Simulation summary

Crystal & Space group & Case & Functional & Remark & Result \\
\hline
wurtzite AlN & P63mc & Li on Al's site next to Y on Al's site, charge -1, spin 1/2, about Cs symmetry, nucleus: N with 3 Al at 1.82 to 1.84 Å and 1 Li at 1.95 Å, 3.08 Å from the atom with the most spin, mean of 2 alike & PBEsol on HSE06 geometries & the sign means little, as η is near 1 & ¹⁴N nuclear quadrupole coupling constant -0.41 MHz \\
wurtzite GaN & P63mc & Zn on Ga's site next to interstitial F, charge -1, spin 1/2, about Cs symmetry, nucleus: N with 4 Ga at 1.94 to 1.96 Å, 2.76 Å from the atom with the most spin & r²SCAN on HSE06 geometries & - & ¹⁴N nuclear quadrupole coupling constant 0.19 MHz; integrated spin magnetization in the atom's Voronoi volume 0.079 electrons \\